Calculated properties

tetragonal MgMnCo (space group P4mm) by r2SCAN meta-GGA -> plasma frequency 2.48 eV, rms Fermi velocity 2.47 ×10⁵ m/s, resistivity times mean free path 24.8 ×10⁻¹⁶ Ω m², lowest plasma frequency 0.45 eV, highest plasma frequency 3.02 eV, resistivity times mean free path along best axis 16.8 ×10⁻¹⁶ Ω m²